Computed values

Calculations on HfTi2N3 [P2/m] with DFT (PBEsol) yield a mean distance from Hf to its 6 nearest neighbours of 2.179 Å.